DFT results

Crystal & Symmetry & Case & Theory & Work function [eV] \\
\hline
NiB4 & R-3m & (11-20) surface, 5.8 Å film & r2SCAN meta-GGA & 5.3 \\
PtNiCu6 (010) surface & C2/m, No. 12 & t_film = 3.6 Å & HSE06 hybrid DFT & 4.7 \\
Sc4FeBi & C2/c & (001) surface, 5.2 Å film & r2SCAN meta-GGA & 3.1 \\
GdAu2Si2 & I4/mmm & (100) surface, 4.2 Å film & HSE12s & 4.3 \\